Calculated properties

Formula & Space group & Case & Theory & Remark & E_vac − E_VBM (semilocal DFT) [eV] & Electron affinity (semilocal DFT) [eV] \\
\hline
CaAlGeN3 & P21 & (001) surface & r²SCAN+rVV10 & - & 4.47 & 0.64 \\
KNa3Sr2Te2I4 & C2/m & (10-1) surface, against: InP & r²SCAN+rVV10 & - & 4.64 & 1.48 \\
trigonal Mg₁₁(CN₂)₉(OH)₂Cl₂ & P3̄m1 & (0001) face & r²SCAN+rVV10 & - & 2.87 & 0.74 \\
monoclinic YHfTaO₆ & P2₁/c & (001) face, against: SiC & r²SCAN & about 0.5 eV less on a face of like energy & 7.76 & 2.90 \\
Zn2PCl & I-42d & (101) surface & r²SCAN & from the mean of two faces 0.4 eV apart & 5.78 & 3.38 \\
monoclinic Y₂O₂(CO₃) & C2/c & (001) face & r²SCAN+rVV10 & - & 6.51 & 1.53 \\
triclinic Cs₄K₃NaW₄S₁₆ & P1 & (011) face, against: water & r²SCAN+rVV10 & - & 5.37 & 3.30 \\
wolframite-type NiMoO₄ & - & (010) face & r²SCAN+rVV10 & - & 6.38 & 4.57 \\
K2LaTh5O11N & P-3m1 & (01-11) surface & r²SCAN & a learned potential puts a cut that couldn't be used 0.15 J/m² lower & 4.10 & 0.90 \\
T2-MgAl2C2 & P-3m1 & (0001) surface, against: water & r²SCAN+rVV10 & - & 3.90 & 1.78 \\
monoclinic Cs₄Li₃MgSbTe₃ & C2/m & (001) face & r²SCAN+rVV10 & - & 1.95 & 0.21 \\
rhombohedral SrGe(BO₃)₂ & R3̄ & (101̄4) face & r²SCAN+rVV10 & - & 7.29 & 1.95 \\
monoclinic Ba₂SrBeO₄ & P2₁/c & (001) face & r²SCAN+rVV10 & about 1.4 eV more on a face of like energy & 2.18 & -1.12 \\
Ni4(Se2O7)(SeO4)3 & Amm2 & (100) surface & r²SCAN+U+rVV10 & a learned potential puts a cut that couldn't be used 0.12 J/m² lower & 8.29 & 5.29 \\
monoclinic Bi₂MoO₅Cl₂ & P2/c & (100) face & r²SCAN+rVV10 & - & 8.36 & 5.92 \\
HgGaS2Cl & Cmc21 & (010) surface & r²SCAN+rVV10 & - & 7.17 & 5.58 \\
tetragonal YBiO₄ & P4/nbm & (111) face & r²SCAN+rVV10 & a learned potential puts a cut that couldn't be used 0.09 J/m² lower & 7.48 & 5.93 \\
orthorhombic Ba₂ZnO₂Cl₂ & Cmce & (100) face & r²SCAN & - & 5.56 & 2.00 \\
Be3N2 & P63/mmc & (10-10) surface & r²SCAN+rVV10 & - & 5.22 & 1.25 \\
orthorhombic PN₂H & P2₁2₁2₁ & (100) face, atoms: as cut & r²SCAN & - & 7.06 & 1.66 \\
monoclinic Ac₂MgSiN₄ & P2₁/m & (001) face & r²SCAN+rVV10 & from the mean of two faces 0.8 eV apart & 2.86 & 1.67 \\
trigonal LiLu₂AgO₄ & P3̄m1 & (0001) face, against: InP & r²SCAN+rVV10 & - & 4.15 & 1.07 \\
wurtzite-derived Mg₂PN₃ & - & (100) face, atoms: as cut & r²SCAN+rVV10 & - & 3.25 & -1.03 \\
rhombohedral Li₂TiCl₆ & R3̄ & (0001) face & r²SCAN+rVV10 & - & 8.18 & 5.77 \\